Calculated properties

Calculations on oxygen-vacancy–nitrogen complex near the amorphous SiO$_2$/amorphous InGaZnO$_4$ interface (model no. 2) (depth in a-InGaZnO$_4$ = 3.2 Å, relative to interface 1) with hybrid DFT (HSE06) (remark: one site in one model; not checked against measurements) yield an energy released on binding a free N atom, with the defect in charge state +1 both before and after of 3.66 eV, an energy released on binding a free N atom, with the defect in charge state 0 both before and after of 4.15 eV and a N binding energy with E$_F$ at the conduction band edge of a-InGaZnO$_4$ (free-atom reference, positive = bound) of 5.80 eV. With hybrid DFT (HSE06), we obtain for oxygen-vacancy–nitrogen complex near the interface of an amorphous Al$_2$O$_3$ film on amorphous InGaZnO$_4$ (depth in a-Al$_2$O$_3$ = 5.1 Å, relative to interface 2) (remark: one site in one model; includes a wider rearrangement of the stack; a lower structure may be missing; an unsure charge correction; not checked against measurements) a binding energy of N relative to a free N atom (positive if bound), Fermi level at the VBM of amorphous InGaZnO$_4$ of 5.15 eV and an energy gain on capture of a free N atom (positive if bound), Fermi level at the centre of the a-InGaZnO$_4$ gap of 2.53 eV.